formula & system & method & result \\
\hline
Zn/O co-substituted wurtzite GaN (8.33% of cation sites Zn, 8.33% of anion sites O) & zero pressure, one Ga44Zn4N44O4 SQS & r2SCAN+rVV10 & effective coordination number of Ga 4.0; mean bond length of Ga 1.940 Å; effective coordination number of Zn 3.9; mean bond length of Zn 2.008 Å; effective coordination number of N 4.0; mean bond length of N 1.940 Å \\
wurtzite GaN with Mg on 25% of the cation sites and W on 8.33% of the cation sites & stress-free, one quasi-random Ga32Mg12W4N48 cell & r2SCAN+rVV10 & effective coordination number of Ga 3.8; mean bond length of Ga 1.942 Å; effective coordination number of W 3.9; mean bond length of W 1.871 Å; effective coordination number of Mg 3.8; mean bond length of Mg 2.052 Å \\
GaN with dual cation substitution by Ca (12.5%) and Ti (12.5%) in the layered-hexagonal (h-BN-type) phase, layers held planar & zero pressure, one Ga36Ca6Ti6N48 SQS & r2SCAN+rVV10 & effective coordination number of Ga 3.8; mean bond length of Ga 1.972 Å; effective coordination number of Ti 4.3; mean bond length of Ti 1.987 Å; effective coordination number of Ca 4.7; mean bond length of Ca 2.269 Å \\
Ga,Nb-codoped polar orthorhombic ZrO2 (Pca2₁) with 3.12% Ga and 3.12% Nb on the cation sites & zero pressure, one Zr30GaNbO64 SQS & r2SCAN+rVV10 & effective coordination number of Ga 5.4; mean bond length of Ga 2.017 Å; effective coordination number of Zr 6.7; mean bond length of Zr 2.143 Å; effective coordination number of Nb 6.4; mean bond length of Nb 2.039 Å \\